Relaxed structures from a DFT study of Pb on Al's site in InAl3P4 (P-43m)

They can include metastable forms and reference structures, such as a clean host or a free molecule. Learned potentials proposed many of the starting structures, and made any amorphous part.

A periodic cell (Al17In6P24Pb, charge +1), relaxed in r2SCAN with forces of up to 0.11 eV/Å left:
48
Lattice="-5.5794 -5.5794 5.5794 -5.5794 5.5794 5.5794 -5.5794 0 -11.1589" pbc="T T T"
P -7.161 1.322 -6.904
Al -8.327 -2.763 -5.618
In -5.544 -0.051 -5.529
Al -8.414 2.815 -5.541
P -9.579 -4.259 -4.256
P -7.04 -1.476 -4.099
P -9.718 1.449 -4.108
Pb -11.16 -2.799 -2.791
Al -5.574 -2.791 -2.765
Al -8.317 0.045 -2.802
Al -2.791 -0.015 -2.789
Al -11.16 2.795 -2.79
P -12.603 1.452 -1.472
P -9.702 4.112 -1.455
P -7.036 -4.124 -1.45
P -4.126 -1.452 -1.45
P -7.014 1.476 -1.443
P -9.583 -1.335 -1.329
In -5.577 -0.005 0
Al -8.364 2.792 0.006
Al -8.322 -2.814 0.051
In -11.18 0.053 0.052
P -9.695 -4.13 1.465
P -12.597 -1.472 1.454
P -7.024 -1.442 1.476
P -9.697 1.48 1.476
P -4.126 1.455 1.451
P -7.036 4.128 1.451
Al -11.146 -2.796 2.788
Al -5.594 -2.795 2.792
Al -13.904 -0.044 2.822
Al -8.371 0.008 2.789
Al -2.837 -0.043 2.759
Al -5.587 2.788 2.766
P -7.046 -4.128 4.114
P -4.145 -1.472 4.128
P -9.718 -1.441 4.104
P -7.048 1.482 4.102
P -4.121 4.103 4.099
Al -8.42 -2.814 5.529
In -5.565 0.055 5.525
In -5.618 5.529 5.527
In -11.164 -0.005 5.58
Al -8.377 2.793 5.575
P -7.158 -1.334 6.907
P -9.726 1.475 7.024
P -7.039 4.114 7.035
Al -8.423 0.045 8.383

A periodic cell (Al17In6P24Pb, charge -1), relaxed in r2SCAN:
48
Lattice="-5.5794 -5.5794 5.5794 -5.5794 5.5794 5.5794 -5.5794 0 -11.1589" pbc="T T T"
P -7.037 -1.461 -9.688
P -9.724 -1.505 -6.972
P -7.162 1.301 -6.923
Al -8.28 -2.835 -5.604
In -5.559 -0.04 -5.576
Al -8.4 2.748 -5.586
P -9.398 -4.414 -4.337
P -7.018 -1.473 -4.102
P -9.708 1.43 -4.111
Pb -11.123 -2.753 -2.95
Al -5.572 -2.792 -2.768
Al -8.309 0.029 -2.767
Al -2.766 -0.02 -2.778
Al -11.131 2.782 -2.808
P -7.013 -4.143 -1.453
P -12.564 1.443 -1.508
P -6.982 1.484 -1.46
P -9.672 4.105 -1.472
P -4.119 -1.455 -1.443
P -9.48 -1.316 -1.273
Al -8.293 -2.796 0.048
In -11.149 0.003 0.011
In -5.593 -0.021 0.006
Al -8.356 2.783 -0.008
P -9.655 -4.168 1.441
P -12.557 -1.551 1.409
P -7.019 4.125 1.439
P -7.023 -1.432 1.522
P -4.129 1.421 1.451
P -9.709 1.487 1.463
Al -11.118 -2.83 2.73
Al -5.579 2.777 2.749
Al -13.834 -0.097 2.775
Al -2.838 -0.057 2.822
Al -8.382 0.032 2.792
Al -5.624 -2.766 2.854
P -9.744 -1.454 4.048
P -7.046 1.503 4.101
P -4.13 4.082 4.078
P -7.05 -4.138 4.164
Al -8.464 -2.778 5.529
In -11.125 -0.004 5.578
In -5.613 0.032 5.555
Al -8.377 2.794 5.601
In -5.565 5.517 5.555
P -7.383 -1.191 6.794
P -9.784 1.532 7.057
Al -8.463 0.076 8.364

A periodic cell (Al17In6P24Pb, atomic moments summing to 0.5 μB), relaxed in r2SCAN:
48
Lattice="-5.5794 -5.5794 5.5794 -5.5794 5.5794 5.5794 -5.5794 0 -11.1589" pbc="T T T"
P -7.216 1.276 -6.879
Al -8.312 -2.796 -5.607
Al -8.428 2.784 -5.552
In -5.563 -0.048 -5.538
P -9.521 -4.308 -4.282
P -7.037 -1.478 -4.089
P -9.725 1.448 -4.093
Pb -11.159 -2.793 -2.795
Al -5.581 -2.791 -2.758
Al -2.791 -0.017 -2.789
Al -8.307 0.053 -2.783
Al -11.159 2.797 -2.79
P -12.595 1.45 -1.49
P -6.996 1.502 -1.453
P -9.697 4.123 -1.463
P -7.033 -4.134 -1.445
P -4.129 -1.452 -1.446
P -9.518 -1.294 -1.29
In -11.169 0.047 0.038
In -5.591 -0.004 -0.002
Al -8.368 2.798 -0.003
Al -8.307 -2.791 0.051
P -9.681 -4.137 1.449
P -12.586 -1.502 1.428
P -4.129 1.444 1.448
P -7.034 4.128 1.446
P -1.464 -1.457 1.465
P -7.019 -1.435 1.502
P -9.703 1.496 1.475
Al -11.129 -2.794 2.759
Al -5.611 -2.793 2.82
Al -13.88 -0.059 2.793
Al -2.859 -0.059 2.788
Al -8.371 0.029 2.79
Al -5.581 2.789 2.757
P -7.06 -4.135 4.13
P -9.722 -1.436 4.078
P -7.039 1.497 4.104
P -4.126 4.1 4.09
P -4.154 -1.502 4.152
Al -8.435 -2.792 5.53
In -5.574 0.045 5.538
In -5.602 5.531 5.537
In -11.149 -0.004 5.581
Al -8.374 2.799 5.584
P -7.227 -1.292 6.87
P -9.746 1.501 7.033
Al -8.437 0.053 8.364

A periodic cell (Al35In12P48Pb, charge +1), relaxed in r2SCAN:
96
Lattice="5.5794 11.1589 5.5794 5.5794 5.5794 -11.1589 -5.5794 11.1589 -5.5794" pbc="T T T"
P 1.457 15.275 -12.611
Al 2.796 13.947 -11.153
In 0.033 16.696 -11.106
Al 2.839 19.503 -11.108
P 4.007 9.827 -9.838
P 1.441 12.63 -9.712
P -1.467 15.267 -9.692
P 4.127 15.283 -9.704
P 1.464 18.194 -9.686
P 4.144 20.875 -9.69
Pb 5.581 8.379 -8.369
Al 2.742 11.197 -8.351
Al 0.001 13.95 -8.368
Al 5.58 13.953 -8.368
Al 2.796 16.726 -8.358
Al 0 19.526 -8.359
Al 5.579 19.518 -8.37
Al 2.788 22.31 -8.357
Al 5.581 25.099 -8.368
P -1.443 12.602 -7.058
P 1.455 9.7 -7.031
P 4.114 12.622 -7.042
P 1.454 15.277 -7.033
P 7.033 15.281 -7.033
P 4.119 18.197 -7.039
P 1.452 20.858 -7.031
P 7.016 20.87 -7.048
P 4.118 23.779 -7.039
P 4.007 6.914 -6.92
P 7.152 9.828 -6.901
In -0.013 5.587 -5.576
In 0.007 11.17 -5.575
Al 8.363 13.946 -5.581
Al -2.741 13.963 -5.621
Al 2.787 13.952 -5.573
In 0.006 16.745 -5.586
In 5.569 16.735 -5.585
Al 2.789 19.524 -5.58
Al 8.32 19.499 -5.626
In 5.568 22.32 -5.581
Al 2.784 25.097 -5.577
Al 2.745 8.385 -5.531
In 5.545 11.219 -5.523
P -4.009 12.49 -4.241
P 1.443 7.023 -4.099
P -1.437 9.689 -4.141
P 4.123 9.699 -4.117
P 1.464 12.614 -4.117
P 7.046 12.632 -4.095
P -1.449 15.282 -4.127
P 4.125 15.279 -4.123
P 9.704 15.274 -4.125
P 1.465 18.185 -4.127
P 7.034 18.188 -4.123
P 4.129 20.854 -4.128
Al 2.794 5.573 -2.784
Al 0.001 8.37 -2.785
Al -2.741 11.107 -2.767
Al 2.785 11.152 -2.78
Al 0.006 13.945 -2.789
Al 5.565 13.946 -2.777
Al 2.79 16.728 -2.79
Al 8.319 16.683 -2.811
Al -2.736 16.778 -2.806
Al 0.016 19.526 -2.807
Al 5.578 19.524 -2.791
Al 2.793 22.308 -2.802
P 1.455 4.117 -1.456
P 4.118 7.036 -1.458
P -1.475 7.052 -1.48
P 1.452 9.7 -1.45
P -1.457 12.615 -1.458
P 4.113 12.611 -1.456
P 1.456 15.276 -1.456
P -1.435 18.217 -1.453
P 4.12 18.195 -1.466
P 1.47 20.846 -1.472
P 7.012 15.268 -1.437
In 0.034 5.64 -0.053
Al 2.795 8.373 0
In 0.006 11.16 0.006
In 5.578 11.162 -0.002
Al 2.788 13.945 0.001
In 0.012 16.741 -0.005
Al 2.791 19.516 -0.003
P 1.464 7.041 1.464
P 4.131 9.7 1.452
P 1.46 12.614 1.46
P 7.036 12.611 1.461
P 4.125 15.277 1.454
P 1.459 18.195 1.459
Al 2.785 11.143 2.779
Al 5.579 13.944 2.783
Al 2.788 16.729 2.78
P 4.113 12.613 4.107
In 5.547 11.11 5.523

A periodic cell (Al35In12P48Pb, charge -1), relaxed in r2SCAN:
96
Lattice="5.5794 11.1589 5.5794 5.5794 5.5794 -11.1589 -5.5794 11.1589 -5.5794" pbc="T T T"
Al -0.001 13.962 -13.952
P 4.091 12.617 -12.61
P 1.448 15.314 -12.626
In 0.007 11.166 -11.171
In 5.57 11.169 -11.165
Al 2.777 13.96 -11.173
In 5.571 22.33 -11.163
In -0.041 16.718 -11.135
Al 2.829 19.555 -11.139
P 3.951 9.838 -9.831
P 1.445 12.645 -9.728
P -1.472 15.253 -9.677
P 4.123 15.285 -9.717
P 1.452 18.202 -9.726
P 7.038 18.182 -9.694
P 4.152 20.866 -9.678
Al -2.768 11.15 -8.382
Al 2.74 11.184 -8.384
Al 5.574 13.944 -8.377
Al 0.016 13.95 -8.402
Al 2.781 16.736 -8.39
Al 5.581 19.519 -8.37
Al 2.787 22.318 -8.37
Al 8.361 22.309 -8.369
Pb 5.593 8.225 -8.341
P -1.398 12.612 -7.108
P 4.11 12.614 -7.05
P 1.459 15.282 -7.055
P 4.114 18.186 -7.055
P 7.01 20.853 -7.06
P 1.444 9.703 -7.031
P 7.029 15.275 -7.034
P 9.696 18.188 -7.033
P 1.449 20.86 -7.042
P 4.117 23.783 -7.042
P 7.231 9.892 -6.897
P 3.781 6.809 -6.79
Al -2.704 13.938 -5.659
In 0.005 5.579 -5.566
In -0.024 11.156 -5.589
In 5.58 11.187 -5.57
Al 2.78 13.941 -5.593
Al 8.376 13.954 -5.573
In 0.009 16.738 -5.599
In 5.565 16.733 -5.583
Al 2.796 19.524 -5.594
Al 8.329 19.531 -5.603
Al 2.686 8.354 -5.504
P -3.829 12.405 -4.383
P -1.403 9.641 -4.132
P 4.111 9.702 -4.139
P 1.446 12.61 -4.133
P 7.032 12.636 -4.1
P -1.446 15.291 -4.142
P 4.112 15.265 -4.133
P 9.7 15.303 -4.12
P 1.475 18.18 -4.145
P 7.026 18.177 -4.125
P 4.136 20.854 -4.144
P 1.403 7.015 -4.044
Al 2.782 5.562 -2.783
Al 5.573 8.369 -2.806
Al -2.72 11.103 -2.83
Al 2.764 11.134 -2.799
Al -0.006 13.948 -2.801
Al 5.53 13.908 -2.78
Al 2.791 16.722 -2.793
Al 8.269 16.66 -2.76
Al -2.726 16.789 -2.787
Al 0.043 19.532 -2.818
Al 5.584 19.521 -2.792
Al -0.022 8.336 -2.749
P 4.12 7.038 -1.468
P -1.464 12.617 -1.469
P 4.076 12.586 -1.457
P 1.446 15.28 -1.454
P 4.127 18.179 -1.466
P -1.41 18.253 -1.467
P 1.489 20.831 -1.494
P 1.453 4.117 -1.449
P 1.442 9.692 -1.449
P 6.955 15.206 -1.44
Al 2.787 8.366 -0.002
In -0.003 11.169 -0.009
In 5.573 11.162 -0.006
Al 2.777 13.942 0.006
Al 8.357 13.938 0.007
Al 2.802 19.512 -0.005
In 0.025 22.281 -0.047
P 4.131 9.694 1.448
P 1.462 7.036 1.455
P 7.032 12.602 1.463
P 4.115 15.274 1.458
P 1.457 18.197 1.458
Al 2.796 11.143 2.792
Al 5.577 13.942 2.795

A periodic cell (Al35In12P48Pb, atomic moments summing to 0.5 μB), relaxed in r2SCAN:
96
Lattice="5.5794 11.1589 5.5794 5.5794 5.5794 -11.1589 -5.5794 11.1589 -5.5794" pbc="T T T"
Al -0.001 13.946 -13.946
P 4.098 12.635 -12.633
P 1.455 15.286 -12.616
P 4.117 18.19 -12.619
In 0 11.165 -11.164
Al 2.783 13.949 -11.158
In -0.001 16.706 -11.124
Al 2.838 19.526 -11.115
P 3.941 9.865 -9.866
P 1.429 12.646 -9.711
P 7.04 12.611 -9.695
P -1.472 15.266 -9.685
P 4.129 15.276 -9.708
P 1.46 18.192 -9.702
P 7.041 18.186 -9.693
P 4.15 20.87 -9.681
Pb 5.579 8.356 -8.372
Al 2.729 11.196 -8.369
Al 5.579 13.944 -8.365
Al 0.002 13.962 -8.377
Al 2.791 16.727 -8.373
Al 0.001 19.526 -8.369
Al 5.576 19.516 -8.372
Al 2.787 22.313 -8.363
Al 8.362 22.311 -8.371
P -1.418 12.606 -7.078
P 7.002 20.861 -7.063
P 1.45 9.696 -7.029
P 4.111 12.611 -7.041
P 1.458 15.281 -7.035
P 7.032 15.278 -7.029
P 4.118 18.185 -7.044
P 9.695 18.192 -7.039
P 1.454 20.858 -7.03
P 4.113 23.778 -7.036
P 3.919 6.873 -6.872
P 7.215 9.869 -6.876
In -0.008 5.586 -5.568
In -0.005 11.16 -5.58
Al -2.725 13.942 -5.633
Al 2.785 13.943 -5.579
Al 8.371 13.949 -5.572
In 0.001 16.738 -5.588
In 5.572 16.735 -5.577
Al 2.796 19.52 -5.585
Al 8.315 19.521 -5.623
Al 2.725 8.361 -5.522
In 5.568 11.198 -5.541
P -3.926 12.45 -4.295
P 1.43 7.017 -4.074
P -1.418 9.664 -4.136
P 4.12 9.696 -4.126
P 1.457 12.607 -4.121
P 7.037 12.636 -4.093
P -1.447 15.279 -4.128
P 4.118 15.274 -4.127
P 9.704 15.287 -4.12
P 1.468 18.18 -4.137
P 7.035 18.186 -4.119
P 4.131 20.859 -4.136
Al 2.787 5.565 -2.779
Al -0.003 8.357 -2.774
Al -2.733 11.1 -2.796
Al 2.778 11.139 -2.787
Al 0.002 13.941 -2.787
Al 5.552 13.935 -2.776
Al 2.79 16.727 -2.79
Al 8.303 16.674 -2.782
Al -2.727 16.781 -2.79
Al 0.031 19.528 -2.811
Al 5.578 19.523 -2.792
Al 2.801 22.31 -2.798
P 4.119 7.036 -1.463
P 4.098 12.602 -1.459
P 1.452 15.279 -1.452
P -1.422 18.237 -1.458
P 4.121 18.189 -1.464
P 1.477 20.842 -1.483
P 1.452 4.111 -1.449
P 1.45 9.692 -1.444
P 6.985 15.247 -1.435
In 0.006 5.621 -0.039
Al 2.793 8.363 0.004
In 0.004 11.162 0.003
In 5.575 11.164 -0.005
Al 2.782 13.941 0.004
Al 8.359 13.942 0.006
In 0.002 16.746 -0.002
Al 2.794 19.519 -0.004
In -0.002 22.277 -0.044
P 4.134 9.696 1.45
P 7.035 12.606 1.462
P 4.116 15.277 1.457
P 1.46 18.198 1.459
Al 2.794 11.142 2.789
Al 5.576 13.943 2.789

A periodic cell (Al17In6P24Pb, charge +1), relaxed in HSE06 with forces of up to 0.16 eV/Å left:
48
Lattice="-5.5794 -5.5794 5.5794 -5.5794 5.5794 5.5794 -5.5794 0 -11.1589" pbc="T T T"
P -7.132 1.344 -6.926
Al -8.333 -2.769 -5.608
In -5.548 -0.05 -5.533
Al -8.408 2.809 -5.549
P -9.606 -4.237 -4.232
P -7.042 -1.472 -4.097
P -9.718 1.452 -4.113
Pb -11.16 -2.793 -2.793
Al -5.575 -2.791 -2.766
Al -8.33 0.042 -2.799
Al -2.792 -0.009 -2.79
Al -11.161 2.792 -2.789
P -4.124 -1.452 -1.45
P -12.605 1.451 -1.466
P -9.703 4.117 -1.459
P -7.037 -4.127 -1.448
P -7.019 1.473 -1.449
P -9.606 -1.356 -1.348
Al -8.329 -2.811 0.046
In -11.177 0.045 0.046
In -5.58 -0.006 -0.005
Al -8.366 2.793 0.003
P -12.6 -1.472 1.45
P -4.126 1.452 1.45
P -7.037 4.13 1.449
P -9.701 -4.13 1.461
P -7.027 -1.441 1.472
P -9.7 1.477 1.472
Al -11.148 -2.792 2.788
Al -5.595 -2.792 2.791
Al -13.907 -0.038 2.814
Al -8.371 0.011 2.791
Al -2.832 -0.036 2.766
Al -5.588 2.789 2.765
P -7.042 -4.13 4.12
P -4.139 -1.474 4.128
P -9.713 -1.444 4.108
P -7.042 1.478 4.11
P -4.12 4.105 4.098
Al -8.412 -2.811 5.537
In -5.561 0.044 5.53
In -5.613 5.53 5.532
In -11.16 -0.006 5.58
Al -8.376 2.793 5.579
P -7.135 -1.352 6.927
P -9.725 1.473 7.029
P -7.037 4.119 7.038
Al -8.414 0.041 8.379

A periodic cell (Al17In6P24Pb, charge -1), relaxed in HSE06:
48
Lattice="-5.5794 -5.5794 5.5794 -5.5794 5.5794 5.5794 -5.5794 0 -11.1589" pbc="T T T"
P -7.038 -1.459 -9.687
P -9.723 -1.514 -6.975
P -7.165 1.296 -6.919
Al -8.279 -2.839 -5.603
In -5.562 -0.044 -5.564
Al -8.406 2.742 -5.582
P -9.414 -4.407 -4.331
P -7.018 -1.483 -4.094
P -9.711 1.426 -4.104
Pb -11.132 -2.748 -2.945
Al -8.303 0.029 -2.765
Al -2.768 -0.024 -2.778
Al -11.132 2.785 -2.807
P -12.566 1.443 -1.514
P -6.98 1.491 -1.461
P -9.677 4.115 -1.47
P -7.013 -4.148 -1.445
P -4.12 -1.457 -1.439
P -9.486 -1.312 -1.276
Al -8.29 -2.788 0.047
In -11.154 0.01 0.014
In -5.594 -0.017 0.006
Al -8.362 2.784 -0.011
P -9.648 -4.167 1.438
P -12.559 -1.553 1.407
P -7.024 4.128 1.43
P -7.02 -1.433 1.526
P -4.126 1.423 1.452
P -9.71 1.488 1.465
Al -11.114 -2.831 2.726
Al -5.579 2.783 2.741
Al -13.832 -0.095 2.771
Al -2.842 -0.059 2.825
Al -8.38 0.034 2.793
Al -11.152 2.783 2.819
Al -5.624 -2.771 2.855
P -9.742 -1.456 4.045
P -7.037 1.505 4.094
P -4.128 4.077 4.077
P -7.057 -4.138 4.161
Al -8.462 -2.775 5.53
In -5.603 0.032 5.547
In -5.57 5.514 5.545
In -11.117 -0.006 5.579
Al -8.37 2.793 5.597
P -7.37 -1.192 6.794
P -9.778 1.538 7.055
Al -8.464 0.073 8.36

A periodic cell (Al17In6P24Pb, net moment 1 μB), relaxed in HSE06:
48
Lattice="-5.5794 -5.5794 5.5794 -5.5794 5.5794 5.5794 -5.5794 0 -11.1589" pbc="T T T"
P -7.205 1.284 -6.884
Al -8.321 -2.794 -5.602
Al -8.419 2.786 -5.554
In -5.563 -0.05 -5.54
P -9.536 -4.294 -4.271
P -7.031 -1.482 -4.087
P -9.724 1.453 -4.1
Pb -11.161 -2.789 -2.788
Al -5.573 -2.79 -2.756
Al -2.792 -0.012 -2.79
Al -8.313 0.05 -2.787
Al -11.161 2.794 -2.79
P -7.034 -4.13 -1.452
P -12.595 1.454 -1.479
P -6.998 1.494 -1.458
P -9.699 4.115 -1.458
P -4.13 -1.442 -1.439
P -9.519 -1.304 -1.301
Al -8.313 -2.794 0.049
In -11.164 0.035 0.032
In -5.592 0.002 0.005
Al -8.362 2.795 -0.001
P -12.59 -1.494 1.437
P -7.031 4.138 1.441
P -9.688 -4.137 1.451
P -1.463 -1.46 1.459
P -7.023 -1.437 1.498
P -4.127 1.448 1.454
P -9.708 1.489 1.468
Al -11.132 -2.79 2.764
Al -5.61 -2.791 2.817
Al -13.893 -0.054 2.794
Al -2.85 -0.054 2.789
Al -8.37 0.033 2.789
Al -5.59 2.788 2.757
P -7.056 -4.136 4.13
P -4.152 -1.497 4.146
P -9.718 -1.436 4.08
P -7.037 1.491 4.113
P -4.13 4.095 4.088
Al -8.43 -2.792 5.532
In -5.575 0.037 5.544
In -5.596 5.531 5.538
In -11.148 0.001 5.573
Al -8.38 2.796 5.585
P -7.222 -1.301 6.879
P -9.744 1.493 7.04
Al -8.428 0.05 8.369

A periodic cell (Al17In6P24Pb, charge +1), relaxed in DD-RSH-CAM with forces of up to 0.12 eV/Å left:
48
Lattice="-5.5794 -5.5794 5.5794 -5.5794 5.5794 5.5794 -5.5794 0 -11.1589" pbc="T T T"
P -7.138 1.341 -6.923
Al -8.332 -2.769 -5.609
In -5.546 -0.052 -5.532
Al -8.409 2.81 -5.548
P -9.601 -4.24 -4.235
P -7.044 -1.474 -4.095
P -9.716 1.453 -4.11
Pb -11.159 -2.793 -2.793
Al -5.575 -2.791 -2.766
Al -8.329 0.043 -2.799
Al -2.792 -0.01 -2.79
Al -11.161 2.792 -2.789
P -4.121 -1.454 -1.453
P -12.607 1.453 -1.469
P -9.7 4.115 -1.462
P -7.039 -4.125 -1.45
P -7.02 1.476 -1.45
P -9.6 -1.354 -1.346
Al -8.328 -2.811 0.047
In -11.178 0.046 0.047
In -5.58 -0.007 -0.005
Al -8.367 2.793 0.003
P -9.699 -4.128 1.463
P -12.603 -1.475 1.452
P -7.029 -1.443 1.475
P -9.697 1.479 1.474
P -4.125 1.454 1.451
P -7.04 4.129 1.451
Al -11.148 -2.792 2.788
Al -5.596 -2.792 2.792
Al -13.906 -0.039 2.815
Al -8.371 0.011 2.791
Al -2.833 -0.037 2.766
Al -5.589 2.789 2.765
P -7.044 -4.128 4.118
P -4.136 -1.477 4.126
P -9.711 -1.447 4.105
P -7.044 1.481 4.107
P -4.118 4.103 4.096
Al -8.413 -2.811 5.536
In -5.56 0.046 5.528
In -5.614 5.529 5.53
In -11.159 -0.006 5.58
Al -8.376 2.793 5.579
P -7.14 -1.35 6.925
P -9.724 1.475 7.031
P -7.04 4.117 7.041
Al -8.415 0.042 8.379

A periodic cell (Al17In6P24Pb, charge -1), relaxed in DD-RSH-CAM:
48
Lattice="-5.5794 -5.5794 5.5794 -5.5794 5.5794 5.5794 -5.5794 0 -11.1589" pbc="T T T"
P -7.041 -1.459 -9.684
P -9.719 -1.518 -6.975
P -7.166 1.301 -6.923
Al -8.275 -2.839 -5.602
In -5.561 -0.043 -5.565
Al -8.408 2.741 -5.582
P -9.406 -4.411 -4.33
P -7.019 -1.483 -4.092
P -9.709 1.427 -4.1
Pb -11.129 -2.743 -2.954
Al -8.302 0.029 -2.764
Al -2.767 -0.025 -2.777
Al -11.132 2.786 -2.807
P -12.569 1.446 -1.518
P -6.982 1.493 -1.463
P -9.674 4.113 -1.473
P -7.013 -4.147 -1.445
P -4.118 -1.459 -1.441
P -9.483 -1.315 -1.275
Al -8.287 -2.788 0.049
In -11.158 0.011 0.015
In -5.596 -0.019 0.005
Al -8.362 2.784 -0.011
P -9.644 -4.166 1.439
P -12.561 -1.559 1.408
P -7.025 4.127 1.431
P -7.023 -1.433 1.53
P -4.125 1.423 1.454
P -9.71 1.489 1.466
Al -11.114 -2.833 2.725
Al -5.58 2.783 2.741
Al -13.827 -0.097 2.773
Al -2.844 -0.059 2.826
Al -8.38 0.036 2.794
Al -11.152 2.783 2.819
Al -5.625 -2.769 2.857
P -9.739 -1.459 4.039
P -7.038 1.506 4.095
P -4.127 4.074 4.075
P -7.06 -4.135 4.161
Al -8.466 -2.775 5.529
In -5.602 0.03 5.547
In -5.571 5.513 5.544
In -11.113 -0.007 5.58
Al -8.369 2.794 5.597
P -7.38 -1.191 6.796
P -9.777 1.543 7.057
Al -8.47 0.076 8.361

A periodic cell (Al17In6P24Pb, net moment 1 μB), relaxed in DD-RSH-CAM:
48
Lattice="-5.5794 -5.5794 5.5794 -5.5794 5.5794 5.5794 -5.5794 0 -11.1589" pbc="T T T"
P -7.21 1.283 -6.884
Al -8.319 -2.794 -5.602
Al -8.422 2.785 -5.553
In -5.561 -0.05 -5.539
P -9.53 -4.296 -4.271
P -7.033 -1.483 -4.085
P -9.723 1.455 -4.096
Pb -11.16 -2.787 -2.788
Al -5.573 -2.79 -2.756
Al -2.792 -0.012 -2.789
Al -8.311 0.051 -2.787
Al -11.161 2.795 -2.79
P -7.035 -4.129 -1.452
P -12.598 1.456 -1.482
P -7 1.498 -1.459
P -9.696 4.113 -1.461
P -4.128 -1.444 -1.442
P -9.513 -1.303 -1.299
In -11.166 0.036 0.032
In -5.593 0.001 0.004
Al -8.362 2.796 -0.001
Al -8.31 -2.794 0.05
P -12.592 -1.497 1.438
P -7.033 4.137 1.443
P -9.685 -4.135 1.453
P -1.466 -1.461 1.462
P -7.025 -1.438 1.502
P -4.126 1.45 1.455
P -9.706 1.492 1.469
Al -11.132 -2.791 2.763
Al -5.611 -2.791 2.818
Al -13.891 -0.055 2.795
Al -2.852 -0.055 2.789
Al -8.37 0.034 2.789
Al -5.591 2.788 2.757
P -7.059 -4.134 4.129
P -4.149 -1.502 4.144
P -9.715 -1.438 4.076
P -7.039 1.493 4.112
P -4.128 4.093 4.085
Al -8.433 -2.792 5.531
In -5.573 0.037 5.543
In -5.598 5.53 5.536
In -11.147 0 5.573
Al -8.38 2.797 5.585
P -7.229 -1.3 6.879
P -9.743 1.496 7.042
Al -8.431 0.051 8.369
